Calculations on the band of the rock of CH3 bonded to Si (the 2nd highest in wavenumber of 3 such; one mode per cell) at the reacting site after the step O-H* + SiMe3(OEt) → O-SiMe2(OEt)* + CH4 on α-cristobalite SiO2(101) with 4.9 single silanols per nm² (1.6 nm² cell) with DFT (PBEsol) (remark: such values missed their lab check in r2SCAN+rVV10; the product may have lower forms) yield a ν̃_harm of 702 1/cm.
Calculations on a C atom (in CO; bonded to O, and to Al of the surface) of the adsorbed product of the step CCTBA → CO* + C11H10Co2O5* (CCTBA dissociates at its Co-C bond) on pristine Al(111) (adsorption density 0.91 nm⁻²) with RPBE ΔSCF on r2SCAN+rVV10 geometries (remark: not checked against measurements; the product may have lower forms) yield a core-level C 1s binding-energy shift (relative to C bonded to O and Co in gaseous CCTBA, a mean over 6 such atoms, after adding the adsorbate-free surface's work function) of -3.37 eV.
With r2SCAN+rVV10 on r2SCAN geometries, we obtain for one impact of a neutral 25 eV Ar atom on uncovered amorphous Al2O3 surface (incident along the surface normal, impact point 0.1 Å from the centre of the widest gap among the topmost atoms, path 0.60 Å from O at 1.6 Å below the top and 1.78 Å from Al at 1.7 Å below the top, substrate at 0 K, snapshot at maximum force on the projectile) (remark: not checked against measurements; one trajectory, not a mean; a learned potential made the glass) an E_pot − E_pot(slab at rest, projectile at ∞) of 8.26 eV.
With r2SCAN with a full core hole, we obtain for an O atom (neighbours Ga at 1.84 Å (which has 4 O), Ga at 1.88 Å (4 O), Ga at 1.97 Å (3 O); 3.52 Å from the defect) at an O vacancy (charge 0; the missing O was bonded to 1 Ga and 3 Zn; nearest metals Ga at 1.6 Å, Zn at 1.7 Å, Zn at 2.6 Å, Zn at 2.8 Å and Ga at 3.2 Å) in amorphous Ga-Zn-O with Ga:Zn = 1:5 (spectrum broadened by 1 eV, photon energies calibrated using the experimental ZnO peak) (remark: such values missed their lab check; a learned potential made the glass) an E_onset (O K-edge, σ = 0.25 Mb) of 532.58 eV, an O K-edge XAS intensity-weighted average energy (IWAE, 528–548 eV) of 538.78 eV, an O K-edge XANES peak energy (peak 1 of 3) of 534.4 eV, an energy of the 2nd of 3 maxima in the oxygen K-edge X-ray absorption spectrum of 536.9 eV and a position of the 3rd of 3 oxygen K-edge X-ray absorption peaks of 540.0 eV.
Calculations on a Ga atom (bonded to 5 O at 1.88 to 2.09 Å) in amorphous phase of In-Ga-Zn-O with 1:3:2 cation stoichiometry (quenched structure 6, no defects) with HSE06 on r2SCAN geometries (remark: such values missed their lab check; a learned potential made the glass) yield a nuclear quadrupole coupling constant C_Q of ⁷¹Ga of -14.0 MHz.
With transition-state theory with Eckart tunneling on PBE0-D3(BJ)//ωB97X-D3(BJ), we obtain for the gas-phase oxidative addition MoCl4 + Cl2 → MoCl6 (remark: the same calculation in ωB97M-V missed its lab check on rates; needs a change of spin, so may be far slower; may be far slower at low pressure; a path in another spin may be far faster) a base-10 logarithm of the bimolecular rate constant in cm³ molecule⁻¹ s⁻¹ for the triplet path at 100 °C in the high-pressure limit of -22.9, a base-10 logarithm of the bimolecular rate constant in cm³ molecule⁻¹ s⁻¹ for the triplet path at 200 °C in the high-pressure limit of -20.9, a base-10 logarithm of the bimolecular rate constant in cm³ molecule⁻¹ s⁻¹ for the triplet path at 300 °C in the high-pressure limit of -19.5 and a base-10 logarithm of the bimolecular rate constant in cm³ molecule⁻¹ s⁻¹ for the triplet path at 400 °C in the high-pressure limit of -18.5.
Calculations on an O atom (bonded to 1 Ga and 3 Zn; 3.61 Å from the defect) at interstitial H (charge +1; as a hydroxyl; nearest metals Zn at 2.4 Å, Zn at 2.5 Å, Ga at 2.6 Å, Zn at 2.7 Å and Ga at 3.4 Å) in amorphous Ga-Zn-O with Ga:Zn = 1:2 with LAK on r2SCAN geometries (remark: such values missed their lab check; a learned potential made the glass; includes a lasting rearrangement of the glass; the sign means little, as η is near 1) yield a ¹⁷O quadrupolar coupling constant C_Q of 2.39 MHz.
Calculations on tin disulfide (space group P-3m1) (1T phase, [0001] uniaxial tensile loading, remaining stresses relaxed to zero) with optB88-vdW yield a tensile Cauchy stress σ at a strain of 1% of 0.25 GPa, a tensile Cauchy stress σ at a strain of 2.5% of 0.57 GPa, a tensile Cauchy stress σ at a strain of 5% of 0.95 GPa, a tensile Cauchy stress σ at a strain of 7.5% of 1.23 GPa, a tensile Cauchy stress σ at a strain of 10% of 1.36 GPa and a tensile Cauchy stress σ at a strain of 12.5% of 1.45 GPa.
With LAK on r2SCAN geometries, we obtain for an In atom (bonded to 5 O; 3.43 Å from the defect) at an O vacancy holding one H (charge +1; as H on metal; the missing O was bonded to 2 Ga and 1 Zn; nearest metals Ga at 1.7 Å, Zn at 2.1 Å, Ga at 2.8 Å, Zn at 2.9 Å and In at 3.4 Å) in amorphous phase of In-Ga-Zn-O with 2:1:2 cation stoichiometry (remark: such values missed their lab check, which had only other elements; a learned potential made the glass; includes a lasting rearrangement of the glass) a ¹¹⁵In quadrupolar coupling constant C_Q of 105 MHz.
Calculations on (OH)_Te in free-standing monolayer 2H-WTe2 with HSE06 hybrid DFT (remark: a charge is only barely stable) yield a stable charge state at midgap Fermi level of 0.00 e, a most positive stable charge state of 1 e and a lower limit of the stable charge-state range of -1 e.
Calculations on SrO-ended tetragonal SrTiO3(001) after HF adsorption at 9.9 per nm² on the bare surface (cell area 1.21 nm²) with r2SCAN+rVV10 (remark: a rebuilt layer, which a real surface needn't reach) yield a vacuum-referenced VBM of the slab's upper half of -6.24 eV and a LUMO level of the upper half of the slab relative to vacuum of -3.79 eV.
Calculations on an ordered monolayer of the alkyne C8H6 (R-C≡CH → RCC* + ½ H2, R = phenyl) on pristine Rh(111) (molecules packed at 4.02 per nm², 2 to a cell) with rev-vdW-DF2 yield a number of adsorbate–surface bonds averaged over the molecules of 5 per molecule and an avg. bond length, adsorbate C to substrate Rh of 2.06 angstrom.
With ωB97M-V//ωB97X-D3(BJ), we obtain for gaseous Co(EtCp)(OH) (name: (ethylcyclopentadienyl)(hydroxo)cobalt) (remark: spin-contaminated) a proportion of C 2p character in the vertically ionised molecular orbital of 79 %, a proportion of Co 3d character in the vertically ionised molecular orbital of 11 %, a proportion of O 2p character in the vertically ionised molecular orbital of 5 % and a root-mean-square radius of the orbital emptied on vertical ionisation of 1.9 angstrom.
Calculations on the gas-phase dissociative electron attachment e⁻ + Zr(GeH3)(NMe2)3 → Zr(NMe2)3⁻ + GeH3 with PBE0-D3(BJ)//ωB97X-D3(BJ) (remark: not checked against measurements) yield a thermodynamic energy threshold E_thr at 0 K of 2.81 eV.
With HSE06 on r2SCAN+rVV10 geometries, we obtain for α-PbO2-phase TiO2 with 1 Er on the Ti sublattice and 1 F on the O sublattice per 8-f.u. supercell (lowest in energy of the arrangements tried, cell shape and volume relaxed) (remark: the same calculation in r2SCAN+rVV10 missed its lab check; the frozen 4f shell biases this method; these methods wrongly put other TiO2 phases below rutile; the α-PbO2-type cell's phonons weren't tested) a ΔE_tot w.r.t. the rutile-type phase of -11.6 meV per formula unit.
With r2SCAN on HSE06 geometries, we obtain for the manganese–fluorine complex (Mn(Ga)–F(N)) in wurtzite gallium nitride (charge +2, spin 2, about Cs symmetry, nucleus: F with 3 Ga at 2.17 to 2.22 Å and 1 Mn at 2.29 Å, part of the defect, 2.29 Å from the atom with the most spin) (remark: in a test radical the isotropic part was over 25% off the all-electron value) a ¹⁹F isotropic hyperfine interaction A_iso of 89.7 MHz and an anisotropic ¹⁹F hyperfine constant b (A∥ = a + 2b) of 14.9 MHz.
Calculations on the ligand transfer F* + BCl3 → Cl* + BFCl2, which hands Cl to a top Ba atom (originally bonded to 7 F) on BaF2(111) facet (cell area 1.48 nm²) with r2SCAN+rVV10 (remark: the saddle may be that of another motion) yield a zero-point correction to the activation barrier from the adsorbed state of 0.00 eV and a ΔZPE‡ (separated reactants → TS) of 0.03 eV.
With optB88-vdW//rev-vdW-DF2, we obtain for the elementary step Si2H6* → SiH3SiH2* + H* on NbSi2(10-12) (Si termination) with N(CH3)2 pre-adsorbed at 3.9 per nm² (A = 1.53 nm²) (remark: the same calculation in rev-vdW-DF2 missed its lab check on clean surfaces' barriers; the surface itself rearranges; the layer rearranges into a higher form than its reference, and a lower one may exist; an adsorbed state may be short-lived) a reverse Ea relative to isolated adsorbed products of 0.90 eV.
With r2SCAN+rVV10, we obtain for the ligand transfer F* + TiCl4 → Cl* + TiFCl3, which hands Cl to a top Al atom (originally bonded to 6 F; already with 2 Cl in place of as many F) on 6-coordinate surface site on α-AlF3(01-12) (cell area 1.92 nm²) (remark: the ligand ends on another atom) a zero-point energy correction to the reaction energy, from separated reactants to separated products of -0.01 eV.
With rev-vdW-DF2, we obtain for the transition-state structure for O diffusing into Mo3Si(110) (Si termination) (the least strongly bound of 10.3 O/nm² adsorbed atoms (7 per cell), the others staying on the surface, on the path between its preferred site in the top 2.15 Å and its preferred site 2.15 to 4.3 Å below the surface) a Δr_max of the host atoms (due to all O in the cell) of 0.33 angstrom and a total host strain energy E_strain from all O atoms in the cell of 2.52 eV.
Calculations on arsenic substituting for oxygen (As(O)) in beta-gallium oxide (space group C2/m) (3-fold O site with 2 tetrahedral Ga neighbors, q = +1) with PBEsol (partly with r2SCAN force constants) + T-matrix (remark: not checked against measurements; the defect's scattering is probably a little low; a charged defect's resonance can depend on the cell's size) yield a lowest resonant phonon-scattering frequency, sharp or broad, from the scattering phase shifts of 1.8 THz.
With r2SCAN meta-GGA, we obtain for the zirconium–magnesium complex (Zr(Hf)–Mg(Hf)) in monoclinic hafnium oxide (space group P2_1/c) (defect charge of 0) (remark: such values missed their lab check) an O 1s BE shift vs. defect-free bulk in the initial-state approximation (single atom 3.8 Å from the defect centre, higher-valued of 2 environments at this distance) of 0.03 eV and an initial-state O 1s core-level binding energy shift relative to the pristine crystal for an atom 4.8 Å from the defect center of 0.21 eV.
With PBEsol + non-self-consistent spin-orbit coupling on rescaled r2SCAN geometries, we obtain for a free-standing 1 nm diameter [0001] nanowire of TaSi2 (space group P6222) (36 atoms per repeat, as Ta12Si24) (remark: partly reconstructed from the ideal cut) a g(EF), electronic density of states per atom at the Fermi level of 0.299 states/(eV atom).
Calculations on V_O + N near the interface of a-Al2O3 on a-InGaZn4O7 (d_int = 6.4 Å (in a-InGaZn4O7, from interface #1)) with r2SCAN meta-GGA (remark: one site in one model; the glass itself may hold the carrier; the passivant doesn't stay bonded at the defect; a nearby site is lower; a lower state of another sort isn't counted; includes a wider rearrangement of the stack; the same calculation in HSE06 missed its lab check) yield a defect level (+5/+3) above EV of a-InGaZn4O7 of 0.27 eV and a defect level (+5/+2) above EV of a-InGaZn4O7 of 0.32 eV.
Calculations on [Ce(CH3O3S)(H2O)8]²⁺ in aqueous solution (tricapped trigonal prismatic, doublet, ligand bound by 1 sulfuryl O; ligand, in any protonation state: methanesulfonate) with B3LYP-D4/C-PCM with no outer waters yield a highest harmonic frequency of 3839 1/cm.
With HISS, we obtain for Si on Ga's site next to Zn on Ga's site in InGaZnO4 (space group P2/m) (with its cations ordered, net spin 1 μB at charge +1 and 0 μB at charge 0) (remark: the carrier changes its orbital on the way; such barriers missed their lab check, and real ones can be far lower) a classical activation energy for electron capture at charge +1, from the CC diagram of 0.60 eV, a ΔEb for e⁻ capture (Marcus), initial charge state +1 of 0.81 eV and a Marcus barrier for valence-band hole capture by the 0 charge state of 0.03 eV.
Calculations on the vacancy–oxygen complex (Va(C)–O(C)) in 4H-silicon carbide (C(h) and C(k) sites, total magnetization 1 μ_B (q = +3) and 0 μ_B (q = +2)) with r2SCAN meta-GGA (remark: one charge is never the lowest (negative U); the pair isn't bound at some charges; one charge would lose its carrier to a band; this method missed its lab check) yield a (2+/3+) triple donor level above the valence band of -0.06 eV and a (2+/3+) triple donor level below the conduction band of 2.66 eV.
With binary-encounter-Bethe (BEB) theory on G0W0 levels//ωB97X-D3(BJ), we obtain for gaseous GaMe2(NiPr2) (name: (diisopropylamido)dimethylgallium) (remark: this method missed its lab check) a maximum total ionisation cross section by electron impact of 30.1 Å².
With r2SCAN+rVV10, we obtain for wurtzite Zn0.67Mg0.33O with Al on 12.5% of the cation sites and compensating vacancies on 6.25% of the cation sites (stress-free, one quasi-random Zn23Mg16Al6O48 cell, uniform polarization reversal through the layered hexagonal structure) a spontaneous polarisation along c, taken as half the switched charge of 80.2 μC/cm2, a mean anion displacement between the two polarization states, relative to the cations of 1.130 angstrom and an effective anion charge averaged over the switching path of -2.02 e.
Calculations on the zinc–hafnium complex (Zn(Al)–Hf(Al)) in wurtzite aluminum nitride (charge +1, spin 1/2, about Cs symmetry, nucleus: Al with 4 N at 1.87 to 1.90 Å, 1.9 Å from the atom with the most spin, mean of 2 alike) with r2SCAN on HSE06 geometries yield a quadrupole coupling constant CQ(²⁷Al) of 4.49 MHz and an atomic spin population (Voronoi partitioning) of -0.003 electrons.
With r2SCAN meta-GGA, we obtain for the O atom (of those within 4 Å) whose 1s level changes most at an O vacancy holding one H (charge +1) in amorphous phase of In-Ga-Zn-O with 5:1:3 cation stoichiometry (remark: such values missed their lab check; a learned potential made the glass; some sites aren't minima in HSE06; some sites include a lasting rearrangement of the glass) a mean magnitude of the ¹⁷O quadrupolar coupling constant C_Q over 18 sites of 3.34 MHz, a minimum magnitude of the ¹⁷O quadrupolar coupling constant C_Q over 18 sites of 1.27 MHz, a 18-site maximum of the magnitude of C_Q = eQV_zz/h for O-17 of 5.65 MHz, a 1σ width of the distribution of oxygen-17 quadrupolar coupling (C_Q) magnitudes over 18 sites of 1.33 MHz and a 4-site mean of the magnitude of C_Q = eQV_zz/h for O-17 bound to 3 In and 1 Zn of 2.13 MHz.
With TASK, we obtain for near-interface Zn_Al in an a-Al2O3/a-InGa3Zn2O8 stack (layer: amorphous InGa3Zn2O8, distance from interface 1: 0.2 Å, bonded atoms: 5 O) (remark: one site in one model; one charge is only metastable; the glass itself may hold the carrier; involves a charge at which the stack's own anions bond to each other; the same calculation in HSE06 missed its lab check) a defect level (+1/0) above EV of a-InGa3Zn2O8 of -0.19 eV and a defect level (+1/-1) above EV of a-InGa3Zn2O8 of -0.23 eV.